Calculated properties

With r2SCAN on r2SCAN+rVV10 geometries, we obtain for the reaction Si-O + H2O → Si-OH + H-O of one molecule with one Si-O bond in densified a-SiO₂ (at one 1.62 Å bond picked for a low transition state, with the attacked Si bonded to 4 O, and the leaving O to 2 Si at an angle of 138° to the bond) (remark: the same calculation in r2SCAN+rVV10 missed its lab check on reaction energies; the glass is a bond-switching model) an energy of the product minus that of the free molecule plus the empty glass of -0.57 eV.